formula & symmetry & theory & remark & result \\
\hline
YZnNiGe2 & #119 & DFT-LDA & - & theoretical bandgap 0.00 eV \\
HfNi4Ga3 & P4/mmm & MACE-MPA-0 (machine-learned potential) & doubtful: it relaxed to a cell whose proportions differ from the given one's by over 8% & atomic volume 13.3 Å3/atom \\